First-principles data

CdSnSSe, isolated sheet by LDA (remark: doubtful) → VBM depth below vacuum 4.6 eV
RhCo in P4/mmm, #123 by RPBE → density of states within about 0.2 eV of the Fermi energy 1.294 states/eV per atom, spin polarization P close to the Fermi level -31.07 %, largest local magnetic moment (spin contribution) 1.806 μ_B
ZrHfSr2O6 in I4/m, #87 by LDA → electron effective mass 0.67 mₑ
Zn2MgO3 in P6_3mc, #186, +2% equibiaxial strain in (10-10) by CHGNet 0.3.0 (machine-learned potential) → cell volume per atom 13 Å³ per atom
Ge2Si3C3Sn2 in R3m, #160, +1.6% equibiaxial strain in (0001) by MACE-MPA-0 (machine-learned potential) → elastic strain energy 4.924 meV atom⁻¹, half-trace of the in-plane stress tensor (compression negative) 2.792 GPa
Ti3NbSi8 in Pmm2, #25, uniaxially strained by +1% along [100] by PBEsol → cell length a 3.555 Å, unit cell dimension b 3.560 Å, c lattice constant 13.41 Å, density ρ 4.514 g/cc, mean nearest-neighbour (NN) spacing 2.501 Å, shortest Si–neighbor distance in the first coordination shell 2.398 Å
ZrHfS2Se2, isolated sheet by PBE → cell length a 3.716 Å, unit cell dimension b 6.444 Å, mean nearest-neighbour (NN) spacing 2.604 Å, vertical height h between the lowest and highest atoms 3.252 Å
Fe2NO5 in I41/amd by PBEsol → density ρ 4.330 g/cc, mean nearest-neighbour (NN) spacing 1.603 Å, cell length a 5.127 Å, c lattice constant 12.00 Å, mean distance d_avg of the 4 nearest atoms from the N site 1.381 Å
BaB3C5 in Amm2, #38 by PBEsol → density ρ 3.071 g/cc, mean nearest-neighbour (NN) spacing 1.637 Å, cell length a 5.223 Å, unit cell dimension b 5.044 Å, c lattice constant 9.433 Å, mean distance d_avg of the 12 nearest atoms from the Ba site 3.026 Å
rhombohedral AlLaO3 by optB88-vdW → hole conductivity effective mass (directional harmonic mean) 1.652 mₑ
HgCd4S2Te3 in Cm, #8, (100) biaxial strain, ε∥ = +2%, ε⊥ = 0 by HSE06@PBE → calculated bandgap 0.7 eV
AlTaN2 in P-3m1, #164 by LAK → density of states within about 0.2 eV of the Fermi energy 0.201 states/eV per atom, mean Fermi velocity ⟨vF⟩ 5.440 10⁵ m/s
ordered Ga0.5Al0.5N in P3m1, #156, +0.8% equibiaxial strain in (0001) by HSE06@PBE → calculated Eg^dir 3.879 eV
MgSnSiGeN4 in Cm, #8, +1% equibiaxial strain in (001) by LDA → electron effective mass 0.55 mₑ
Co4GeSi3 in P21 by optB88-vdW → calculated bandgap 0.0 eV
PbTiBa2O6 in Amm2, #38, uniaxially strained by -1.5% along [100] by r²SCAN+rVV10 → elastic strain energy 2.030 meV atom⁻¹, tension-positive uniaxial stress -2.987 GPa